Simulation summary

trigonal Ti2V4CN5 (#156)
functional: hybrid DFT (HSE06)
net spin moment: 0.23 Bohr magnetons per atom

tetragonal CaTiPt2Sn (#119)
functional: optB86b-vdW
theoretical band gap: 0.00 eV

Zr4CdGa (I422)
functional: MACE-MPA-0 (machine-learned potential)
V/N: 21.8 Å³/atom

rhombohedral CdYAsSe (#160)
functional: RPA@r2SCAN
E_form: -0.94 eV atom⁻¹

InGaN2 (R-3m)
functional: DFT (PBEsol)
V/N: 11.0 Å³/atom

monoclinic RbLiCd3O4 (#8), uniaxially strained by +0.5% along [010]
functional: hybrid DFT (HSE06)
theoretical band gap: 2.09 eV

YP2 (P6/mmm)
functional: DFT-LDA
E_form: -0.85 eV atom⁻¹

rhombohedral Ti2B (#160)
functional: DFT (r2SCAN)
phonon-limited basal-plane resistivity at 300 K: 50.81 μΩ·cm
c-axis resistivity due to electron-phonon scattering at 300 K: 271.4 μΩ·cm
total EPC strength λ: 0.705
300 K electron mean free path: 3.101 nm

TaNb3Au (Cmmm)
functional: BEEF-vdW
theoretical band gap: 0.00 eV

tetragonal Ta3Nb4 (#139), -1.5% (110) biaxial strain
functional: hybrid DFT (HSE06)
V/N: 17.7 Å³/atom

KLiMgTe2 (Cm)
functional: DFT (PBEsol)
ω_max(Γ) of the simulation cell: 342.0 cm^-1

trigonal RbLiZnO2 (#156)
functional: MACE-MPA-0 (machine-learned potential)
lowest zone-center optical phonon frequency (negative if imaginary): 75.63 cm^-1

trigonal TaPt2SSe5 (#156), +1.6% (0001) biaxial strain
functional: rVV10
N(E) within ~0.2 eV of E_F: 0.327 states/eV per atom
E(ε) − E(0): 5.162 meV/atom
⟨σ_∥⟩ (tension positive): 2.256 GPa

VGe (P213)
functional: DFT (r2SCAN)
E_form: -0.26 eV atom⁻¹

Ga2AlP2Sb (Imm2)
functional: DFT (PBEsol)
E_form: -0.30 eV atom⁻¹

Si5Se7 (C2/m)
functional: HISS
remark: doubtful: it relaxed to a cell whose proportions differ from the given one's by over 8%
theoretical band gap: 0.00 eV

monoclinic EuSrSb2As2 (#6)
functional: DFT (r2SCAN)
remark: doubtful
DOS spin polarization near E_F: 62.73 %

monoclinic Ba2Sb2Se5 (#14)
functional: MACE-MPA-0 (machine-learned potential)
Hill shear modulus: 10.36 GPa
Young's modulus (Voigt–Reuss–Hill average): 26.73 GPa
Poisson's ratio from the Hill-averaged bulk and shear moduli: 0.290
longitudinal acoustic velocity (polycrystalline average): 2.649 km/s
transverse sound velocity v_t of the polycrystalline aggregate: 1.441 km/s
Debye temperature Θ_D from the average sound velocity: 148.1 K

tetragonal AlGaTe5 (#82)
functional: rSCAN
E_form: -0.35 eV atom⁻¹

orthorhombic MgZn3S4 (#38)
functional: DFT (PBEsol)
lowest zone-center optical phonon frequency (negative if imaginary): 66.07 cm^-1
average high-frequency dielectric constant: 5.576
orientationally averaged refractive index in the long-wavelength limit: 2.361

rhombohedral Ti4VMo3C4 (#160)
functional: DFT (PBEsol)
N(E) within ~0.4 eV of E_F: 0.824 states/eV per atom

trigonal V2SiMoC4 (#156)
functional: DFT (r2SCAN)
remark: without LO-TO splitting
top zone-centre optical mode: 739 cm^-1

tetragonal BaMg2AgZn (#107)
functional: DFT (PBEsol)
stiffness matrix element C33: 51.03 GPa
stiffness matrix element C44: 19.34 GPa
Poisson's ratio from the Hill-averaged bulk and shear moduli: 0.387

MgBi4O8 (P-1)
functional: DFT (PBEsol)
incompressibility: 87 GPa